First-principles data

compound	case	functional	remark	mean energy of the lowest minority-spin V d level in the conduction band (above the valence band edge) [eV]	bottom of the lowest minority-spin V d level in the conduction band (above the valence band edge) [eV]	top of the lowest minority-spin V d level in the conduction band (above the valence band edge) [eV]	filling of the lowest minority-spin V d level in the conduction band [%]	share on V of the lowest minority-spin V d level in the conduction band [%]
β-Ga2O3 (C2/m) with V on 1.67% of the Ga sites (6.3×10²⁰ cm⁻³)	periodic array of neutral dopants, site beside 6 O, at the undoped r2SCAN lattice, no spin-orbit coupling	r2SCAN	not checked against measurements	4.63	4.55	4.72	0.0	78